Formula & System & Functional & Remark & Transition level above valence band of Si (0/-2) [eV] \\
\hline
vacant Si site near the boundary between HfSiO4 and a Si(001) substrate & 0.4 Å into the Si from interface 1, the upper (001) face of Si against HfSiO4, at a site bonded to 2 O + 2 Si & TASK & one site in one model; includes a wider rearrangement of the stack; not converged with the cell's size; the same calculation in HSE06 missed its lab check & 0.92 \\